Computed values

[r2SCAN+rVV10] one Ti atom on free-standing monolayer 1H-MoTe2 with one Mo vacancy (remark: this method missed its lab check): E_ads at the most favorable site, referenced to the isolated atom, positive for binding = 9.38 eV, E_f at the lowest-energy site (μ_Ti = bulk Ti) = -4.50 eV, energy at the most stable site relative to an adatom on the pristine sheet = -7.56 eV
[RPBE on rev-vdW-DF2 geometries] one Mg atom on free-standing monolayer 1H-TaS2 with O in place of one S of the upper face (remark: the same calculation in r2SCAN+rVV10 missed its lab check): E_ads at the most favorable site, referenced to the isolated atom, positive for binding = 2.40 eV, energy at the penetration transition state, referenced to the free atom = 1.00 eV, energy at the most stable site relative to an adatom on the pristine sheet = -0.35 eV, energy relative to an adatom on the pristine sheet at the transition state for passing through = 3.05 eV